Simulation summary

crystal; symmetry; theory; remark; result; observed
trigonal Cs6Fe4O7Te2; P-3m1; r2SCAN+rVV10; -; "largest atomic moment 3.43 μB; magnetisation 0.00 T; lead of parallel spins over the best other order -468 meV per magnetic atom"; -
Rb7Mn8F23; Amm2; r2SCAN+U; -; "largest atomic moment 4.23 μB; lead of parallel spins over the best other order -26.2 meV per magnetic atom"; -
tavorite-type Fe(SO4)(OH); C2/c; r2SCAN+U; -; "largest atomic moment 4.03 μB; magnetisation 0.00 T; lead of parallel spins over the best other order -79 meV per magnetic atom"; Fe(SO4)(OH) (Pnma): ordered moment 4.55 μB (for Fe, 4.2 K, neutron powder diffraction)
monoclinic SrMnO4 (strontium manganate(VI)); P2_1/c; r2SCAN+U; the magnetic order is undecided; "largest atomic moment 0.85 μB; magnetisation 0.14 T; lead of parallel spins over the best other order 0.8 meV per magnetic atom"; -
tetragonal CoCr4GaGe2; I4/mcm; DFT (r2SCAN); the magnetic order is undecided; "largest atomic moment 3.09 μB; magnetisation 0.18 T; size of the spin polarisation at Fermi level 7 %; lead of parallel spins over the best other order -223 meV per magnetic atom"; -
rhombohedral HMnO3P; R-3; r2SCAN+U; -; "largest atomic moment 4.26 μB; magnetisation 0.00 T; lead of parallel spins over the best other order -71 meV per magnetic atom"; -
LaCo3Cu2; P6/mmm; DFT (r2SCAN); -; "largest atomic moment 1.72 μB; magnetisation 0.00 T; size of the spin polarisation at Fermi level 0.0 %; lead of parallel spins over the best other order -43 meV per magnetic atom"; -
monoclinic Co6Fe3Ge3O16; Cm; r2SCAN+U; the magnetic order is undecided; "largest atomic moment 3.92 μB; magnetisation 1.03 T; lead of parallel spins over the best other order -27 meV per magnetic atom"; -